Simulation summary

Ba2Sr2AsBiO (space group Imm2); HSE06; average volume per atom 32.8 A^3/atom
ZnBr3 (space group C2); GAM; average volume per atom 35.4 A^3/atom
Ta8AlGaGe2 (space group P422), +2.4% biaxial (001) strain at constant perpendicular cell length; PET-OMAD-S (machine-learned potential); lowest Γ-point phonon frequency excluding acoustic modes (imaginary reported as negative) 82.69 cm-1
SrAu2O4 (space group I41/a); r²SCAN; calculated energy band gap 1.95 eV
Cs3K2AgSb2 (space group R-3m), -1.5% biaxial strain in the (0001) plane; HSE06; ε⊥ (normal to the (0001) plane) 0.439 %
BaRhGa3 (space group I4mm); LAK; electronic DOS in a window of about ±0.2 eV centered on the Fermi energy 0.558 states/eV per atom
GaAlSb2 (space group R3m); LDA; heat of formation -0.15 eV/atom
Sn3Se4Te2 (space group P3m1); rVV10; heat of formation -0.21 eV/atom